First-principles data

r²SCAN+rVV10 gives the band of the wag of GeH2 bonded to Ge (mixed with the rock of GeH2 bonded to Ge; the lower in wavenumber of 2 such; one mode per cell) at the reacting site after the step Ge2H6(g) → Ge2H5* + H* (at the two atoms of one dimer (bare Si and bare Ge)) on clean 2×1-reconstructed Si(001) surface (cell covering 2.4 square nanometres) (remark: the product may have lower forms) a band composition (share of the assigned motion) of 45 %.
r²SCAN+rVV10 gives the band of the bend of OH bonded to Si (mixed with the Si-O stretch of OH bonded to Si; motion of the slab's own bonds; the 2nd highest in wavenumber of 3 such; one mode per cell) at the reacting site before the step O-H* + O-Si(nPr)Cl2* → (O)2Si(nPr)Cl* + HCl (earlier: Si(nPr)Cl3 binds at O-H and loses Cl as HCl) on OH-terminated amorphous SiO2 (4.1 OH nm⁻²) (cell covering 1.5 square nanometres) (remark: one small patch, and a learned potential made the glass) a band composition (share of the assigned motion) of 47 %.